First-principles data

## InTeF (#11)
HSE06 results
calculated electronic band gap: 1.64 eV

## C₁₄H₁₁NO (#2)
r2SCAN+rVV10 results
effective mass of electrons at an angle of 10° to [111̄]: 2.1 m_e
effective mass of electrons at an angle of 26° to the normal of the (100) plane: 3.3 m_e
effective mass of electrons at an angle of 4° to [011]: 11 m_e